activated complex in the gas-phase protolytic reaction between BCl(OCH3)2 and CH3OH that yields B(OCH3)3 and HCl, on the singlet potential energy surface by ωB97X-D3(BJ) → length of the B-Cl bond being cleaved 2.38 Å, order of the breaking boron-chlorine bond from Mayer analysis 0.51, length of the H-O bond being cleaved 1.05 Å, order of the breaking hydrogen-oxygen bond from Mayer analysis 0.69, bond-forming B···O distance 1.54 Å, MBO(B···O) for the bond being formed 0.81
prereaction complex for the ligand exchange ScHCl2(g) + BH3(g) → ScH2Cl(g) + BH2Cl(g), singlet state by ωB97X-D3(BJ) → B-Cl internuclear distance for the bond formed in going from reactants to products 3.92 Å, MBO of the B–Cl bond that forms in the reaction 0.00
RhBr(CO)2···BBr2Cl product complex formed by gas-phase ligand exchange between RhCl(CO)2 and BBr3, singlet state by ωB97X-D3(BJ) → B-Cl internuclear distance for the bond formed in going from reactants to products 1.78 Å, MBO of the B–Cl bond that forms in the reaction 1.28